crystal, space group, system, method, "distance from the Sb atom to its nearest neighbour, As (charge -1) [Å]", displacement of the Sb atom from the lattice site (charge -1) [Å]
CuAu-ordered AlGaAs₂, "P4̄m2, no. 115", "point defect Sb_Ga, chemically ordered alloy", DD-RSH-CAM, 2.66, 0.89